According to PBE+D3(BJ), the (010) surface of Si2GeN4 (space group P21/m) (4.4 Å film) has an electron affinity (EA) of 5.2 eV. At the HSE06@PBE level, a 2D sheet of 2H β-GaSe (3-layer-thick film) shows an electron affinity (EA) of 3.7 eV. Experiment gives GaSe (phase not stated) an electron affinity of 3.35 eV. At the MS2 level, the (11-20) Al2AsSb surface (space group No. 156) (10.4 Å thick) shows an electron affinity (EA) of 4.0 eV. According to PBE+D3(BJ), the (11-20) MgHg2S2Se surface (space group No. 156) (8.4 Å thick) has an electron affinity (EA) of 4.4 eV. At the PBEsol level, the (11-20) SrAlGeH surface (space group No. 156) (8.5 Å thick) shows an electron affinity (EA) of 3.5 eV. According to rev-vdW-DF2, a 2D sheet of HfSn2S5Se (space group No. 8) (2-layer-thick film) (remark: doubtful) has an electron affinity (EA) of 5.9 eV. At the HSE06 level, the (100) surface of AlVO4 (space group I-4m2) (7.4 Å film) shows an electron affinity (EA) of 6.4 eV. According to LDA, a 2D sheet of 3R-MoSe2 (thickness 1 layer) has an electron affinity (EA) of 3.9 eV. At the HSE06 level, a 2D sheet of BiSbTe2Se shows an electron affinity (EA) of 4.6 eV. At the HSE06@PBE level, the (10-10) Al5GaN6 surface (space group No. 157) (9.4 Å thick) shows an electron affinity (EA) of 2.7 eV. According to PBEsol, the (100) tetragonal YOCl surface (space group No. 129) (9.8 Å thick) has an electron affinity (EA) of 1.2 eV. According to PBE+D3(BJ), a 2D sheet of InGaSSe (space group No. 160) (thickness 1 layer) has an electron affinity (EA) of 4.5 eV. At the r2SCAN level, the (11-20) CdZnS2 surface (space group No. 160) (5.9 Å thick) shows an electron affinity (EA) of 3.7 eV. At the r2SCAN level, the (010) Ge2BiSbTe5 surface (space group No. 8) (6.1 Å thick) shows an electron affinity (EA) of 3.7 eV. At the r2SCAN level, a sheet of ZrPI (remark: doubtful) shows an electron affinity (EA) of 4.8 eV. At the HSE06@PBE level, a sheet of Bi2Sb2SeTe2S3 shows an electron affinity (EA) of 4.8 eV. At the PBE level, the (110) BiTaO4 surface (space group No. 141) (5.3 Å thick) shows an electron affinity (EA) of 4.4 eV. At the PBE+D2 level, a (001) slab of open-framework Si (Si24) (hydrogen-terminated film, 6.4 Å thick) shows an electron affinity (EA) of 3.7 eV. At the LDA level, the (001) Sc5N4P surface (space group No. 87) (4.8 Å thick) shows an electron affinity (EA) of 4.2 eV. According to HSE06@PBE, the (100) rutile GeO2 surface (space group No. 136) (6.7 Å thick) has an electron affinity (EA) of 6.0 eV. At the PBE0@PBE level, the (010) InAl2GaAs3Sb surface (space group No. 8) (6.2 Å thick) shows an electron affinity (EA) of 4.2 eV. At the HSE06 level, a sheet of Sb2Te3 (space group R-3m) (3 layers) shows an electron affinity (EA) of 4.3 eV. According to PBEsol, the (0001) alpha-quartz SiO2 surface (5.5 Å thick) has an electron affinity (EA) of 4.9 eV. In experiments on SiO2 (amorphous), the electron affinity is 0.9 eV (298 K). At the PBEsol level, the (11-20) MgScGaO4 surface (space group No. 160) (4.9 Å thick) shows an electron affinity (EA) of 2.6 eV.